Calculated properties

When HoNi5Ga7 (110) (Imm2) (treated as non-magnetic) is calculated with r2SCAN, the surface formation energy is 1.49 J m-2.